First-principles data

Q: What does r2SCAN give for Pb4SnS3Se2 (space group I4/mmm, No. 139) (pressure: 2 GPa)?
A: The volume is 26.5 Å³ per atom.